According to r2SCAN with HSE06 band edges, a copper antisite on the zinc site in stannite-type Cu$_{2}$ZnSnSe$_{4}$ (at the chemical potential limit most favorable to the defect) has a formation energy with Fermi level in mid gap of 0.26 eV.